Computed values

When GaAl3Sb3As in Pmm2 is calculated with r2SCANh, the theoretical smallest direct gap is 1.381 eV.